| Compound | Symmetry | System | Method | Calculated minimum direct band gap [eV] |
|---|---|---|---|---|
| B₄N₃P | P-43m, cubic | - | PBE0 | 3.683 |
| In₂Sc₅N₇ | R-3m, rhombohedral | - | PW91 | 1.521 |
| HgPbS₂ | R-3m, rhombohedral | - | rSCAN | 1.119 |
| Sr2BiAsO6 | I4/m | -3% biaxial strain in the (001) plane | HSE06@PBE | 3.725 |
| KO3Br | R3m | +3% shear strain between [0001] and [11-20] | DFT-LDA | 2.669 |
| CuBiSeO | P4/nmm, tetragonal | at 7.5 GPa | mBJ | 1.319 |
| HYO2 | Pmn21 | - | HSE06@PBE | 6.582 |
| cubic rubidium germanium triiodide | - | on the lattice of CsGeI3 | DFT (PBEsol) | 0.282 |
| ordered GeS₀.₅Se₀.₅ | - | sheet, +2% biaxial strain in its plane | DFT-LDA | 1.150 |
| HfGeTi₂O₈ | Pmm2, orthorhombic | +1.5% shear strain between [010] and [001] | PBE+rVV10L | 2.264 |
| SnMgK₂F₆ | C2/m, monoclinic | - | HSE06 hybrid DFT | 4.048 |
| Ti₃CaSr₂O₉ | Cmmm, orthorhombic | - | DFT (PBE) | 2.287 |
| GaPSe4 | I-4 | -3.6% biaxial strain in the (001) plane | GLLB-SC | 3.088 |
| ordered K₀.₅Li₀.₅Se | P6₃/mmc, hexagonal | - | HSE06@PBE | 1.807 |
| La₄TeS₃O₄ | Cm, monoclinic | -1% biaxial strain in the (100) plane | DFT (PBE) | 1.652 |
| ordered W₀.₅Mo₀.₅S₀.₅Se₁.₅ | P3m1, trigonal | -1% biaxial strain in the (0001) plane | GW (G0W0@PBE) | 1.972 |